Calculated properties

Formula & Symmetry & Case & Method & Remark & Result \\
\hline
TaMo₂ & I4/mmm & iron atom occupying a molybdenum lattice site (Fe_Mo), 1/18 substitution & r2SCAN+rVV10 & - & substitution energy E_sub 1.2 eV \\
L10 CoPt & - & palladium atom occupying a platinum lattice site (Pd_Pt), 1/16 substitution & PBEsol & - & cell parameter a 2.658 Å; unit-cell edge length c 3.663 Å; ⟨d_NN⟩ (dopant site, 12-fold coordination) 2.636 Å; volumetric strain based on volume per atom -0.137 % \\
Mg6PtAg2 & P-3m1 & (10-10) surface, 12.2 Å film & PBEsol & doubtful & electronic density of states near the Fermi level (within about 0.2 eV) 0.314 states/eV per atom \\
SrPt₂As₂(0 1 0) surface & P2₁/c & film thickness 8.9 Å & HSE06 & doubtful: it includes the strain energy of another functional's geometry & γ_surf 0.7 J/m² \\